Calculated properties

HSE gives interstitial H near the interface of orthorhombic HfO2(100) on amorphous SiO2 (2.8 Å into the amorphous SiO2 from interface 2, bonded to 1 O at charge +1, bonded to 1 Hf + 1 Si at charge -1) (remark: one site in one model; its depth differs with its charge; this method missed its lab check) an E_t − E_V (+1/-1, o-HfO2) of 4.33 eV, a (+1/-1) transition level below the conduction band minimum of orthorhombic HfO2 of 1.70 eV, an ε(+1/-1) − E_VBM, a-SiO2 of 4.79 eV and a thermodynamic transition level (+1/-1), energy below the conduction band minimum of amorphous SiO2 of 2.68 eV.